First-principles data

At the HSE06 ΔSCF on r²SCAN+rVV10 geometries level, a surface O atom (bonded to 2 Si; 2.6 Å below the surface's top heavy atom; one of 10 alike) of α-quartz SiO2(10-10) with 7.6 vicinal silanols per nm² (remark: its lab check passed, but had no case like this) shows an O 1s ionization potential (IP, relative to vacuum, aligned to one experimental line) of 538.09 eV and an O 1s core-level shift with respect to the substrate line of 0.00 eV.